Computed values

At the PBEsol level, a (0001) film of Fe2Co2Ge (about 12 Å thick (on the ordered crystal's own axes), with Ru for the outermost Fe) shows an average nearest-neighbor distance of 2.402 angstrom, a separation of the outermost nuclei along the surface normal of 11.42 angstrom and a nearest-neighbour distance from a substitution site to the rest of the slab of 2.421 angstrom. At the r2SCAN level, a (101)-oriented LaCu2Zn4 surface in #139 (4.0 Å thick film) shows an average nearest-neighbor distance of 2.581 angstrom, an extent of the slab's atomic coordinates along the surface normal of 2.775 angstrom and a minimum nearest-neighbour distance of 2.488 angstrom. At the r2SCAN level, the (101) surface of CuAl2Se4 in I-42m (14.3 Å film) shows an average nearest-neighbor distance of 2.358 angstrom, an extent of the slab's atomic coordinates along the surface normal of 13.74 angstrom and a minimum nearest-neighbour distance of 2.279 angstrom. According to r2SCAN, the (10-11) surface of Fe4Ni in R-3m (8.4 Å film) has an average nearest-neighbor distance of 2.456 angstrom, an extent of the slab's atomic coordinates along the surface normal of 7.988 angstrom and a minimum nearest-neighbour distance of 2.419 angstrom. According to r2SCAN, a (11-20)-oriented Co2Pt2Ni3 surface in #160 (3.9 Å thick film) has an average nearest-neighbor distance of 2.387 angstrom, an extent of the slab's atomic coordinates along the surface normal of 2.759 angstrom and a minimum nearest-neighbour distance of 2.161 angstrom. At the r2SCAN level, a (101)-oriented ZrTa2Al4 surface in #139 (8.4 Å thick film) shows an average nearest-neighbor distance of 2.678 angstrom, an extent of the slab's atomic coordinates along the surface normal of 6.654 angstrom and a minimum nearest-neighbour distance of 2.628 angstrom. According to r2SCAN, a (110)-oriented ordered Mg0.5Zn0.5Sc surface in #225 (4.8 Å thick film) has an average nearest-neighbor distance of 2.822 angstrom, an extent of the slab's atomic coordinates along the surface normal of 3.515 angstrom and a minimum nearest-neighbour distance of 2.717 angstrom. At the r2SCAN level, a (11-20)-oriented Nb3WCN3 surface in #156 (5.9 Å thick film) shows an average nearest-neighbor distance of 2.097 angstrom, an extent of the slab's atomic coordinates along the surface normal of 4.332 angstrom and a minimum nearest-neighbour distance of 2.007 angstrom.